hydroxylated α-cristobalite SiO2(101) (single silanols, 4.9 OH/nm²), F atom (bonded to Al; accepting 2 H bonds from O) of intact adsorbed AlMe2F, θ = 0.61 nm⁻² by r2SCAN ΔSCF on r2SCAN+rVV10 geometries (remark: not checked against measurements) => core-level F 1s binding-energy shift (relative to F bonded to Al in gaseous AlMe2F) -0.18 eV, initial-state part of the F 1s shift (relative to F bonded to Al in gaseous AlMe2F) 0.87 eV, final-state (screening) part of the F 1s shift (relative to F bonded to Al in gaseous AlMe2F) -1.05 eV